First-principles data

| formula | space group | theory | remark | alloy formation enthalpy from the I-42m parent compounds SnHg3S4 and SnCd3S4 [meV/atom] |
|---|---|---|---|---|
| SnCd2HgS4 | I-4 | HSEsol | doubtful: it includes the strain energy of another functional's geometry | 1.683 |